rev-vdW-DF2 gives cyclo[CCCH₂CH₂CH(O)CCH₂CH]* + * → cyclo[CCCH₂CH₂CH(O)CCHCH]* + H* over Ir(100) (remark: this method missed its lab check) an Ea from the adsorbed reactant of 0.62 eV.
rev-vdW-DF2 predicts that the reaction Ru(acac)2(CO)2* → Ru(acac)2(CO)* + CO* on Ru(0001) precovered with 5.7 NH per nm² (1.59 nm² cell, acac: acetylacetonate) (remark: this method missed its lab check on clean surfaces' barriers) has an Ea from the adsorbed reactant of 0.23 eV.
rev-vdW-DF2 gives the surface reaction (CH₃)₃CNH₂_ads → (CH₃)₃CNH_ads + H_ads on Mo(110) with 10.7 × 10¹⁴ cm⁻² of preadsorbed F (1.12 nm² cell) (remark: this method missed its lab check on clean surfaces' barriers; the layer rearranges into a higher form than its reference, and a lower one may exist; the layer has a lower arrangement that the search missed) an Ea from the adsorbed reactant of 1.07 eV.
rev-vdW-DF2 predicts that the dissociation of adsorbed C₂H₅ into adsorbed CH₃CH and H on Rh(100) (remark: this method missed its lab check) has an Ea from the adsorbed reactant of 0.26 eV.